{"formula": "Zr4AsSe2S3", "sg": "C2/m", "xc": "r2SCAN+D3(BJ)-ATM", "remark": "doubtful: it includes the strain energy of another functional's geometry", "formation energy referenced to the C2/m phases of Zr₄AsSe₅ and Zr₄AsS₅ [meV per atom]": -11.67}